Calculated properties

Q: What does PET-MAD-S 1.6 (machine-learned potential) give for rhombohedral Ti₃WTaC₅ in R3m, No. 160 (remark: without LO-TO splitting)?
A: The top optical phonon is 662 cm-1.

Task: estimate the PBEsol+SOC result for monoclinic Nb₂CuO₆ in C2/m, No. 12 (remark: not the ground state).
Answer: largest spin moment on one atom 0.611 μB and largest orbital moment on one atom, in size 0.101 μB

Q: What does rev-vdW-DF2 give for rhombohedral KHCl₂ in R-3m, No. 166?
A: The mean electron mass is 0.50 m_e.

Q: What does r²SCAN+D3(BJ)-ATM give for orthorhombic SnNaScS₄ in Imma, No. 74?
A: The mean electron mass is 0.26 m_e.

Q: What does SevenNet-0 (machine-learned potential) give for trigonal Pb₂CaS₃ in P-3m1, No. 164?
A: The lowest optical phonon at the zone centre (negative if imaginary) is 36.14 cm⁻¹.

Q: What does PBEsol give for tetragonal NaCsBr₂ in P4/nmm, No. 129 (cell parameters taken from CsAgBr₂)?
A: The elastic constant C11 is 2.19 GPa, the elastic constant C12 is 46.16 GPa, the elastic constant C13 is 8.93 GPa, the elastic constant C33 is 35.28 GPa and the elastic constant C44 is 2.67 GPa.

Task: estimate the SevenNet-0+D3(BJ) (machine-learned potential) result for monoclinic YSeF in C2/m, No. 12.
Answer: lowest optical phonon at the zone centre (negative if imaginary) 69.17 cm⁻¹

Q: What does PBEsol give for orthorhombic GaCo₆Fe₅ in Cmmm, No. 65 (under +1.5% shear between [001] and [010])?
A: The mean distance to the nearest neighbour is 2.404 Å, the shortest distance from Fe to its first shell of neighbours is 2.384 Å and the longest distance from Fe to its first shell of neighbours is 2.464 Å.

Q: What does HSE06 give for trigonal ReSrTeO₆ in P312, No. 149?
A: The volume is 14.7 Å³/atom.

Q: What does PET-OMat-S (machine-learned potential) give for orthorhombic Zn₆Au₂PdTa₃ in Cmmm, No. 65?
A: The volume is 15.9 Å³/atom.

Q: What does TM give for rhombohedral Pt₃O₈ in R-3, No. 148 ((0001)-plane biaxial strain: +2%)?
A: The volume is 10.9 Å³/atom.

Q: What does r²SCAN give for tetragonal Bi₃FeRh₄La₂ in P-4m2, No. 115 (remark: not the ground state)?
A: The lattice constant a is 4.491 Å, the lattice constant c is 10.97 Å, the density is 10.30 g/cm³ and the mean distance to the nearest neighbour is 2.799 Å.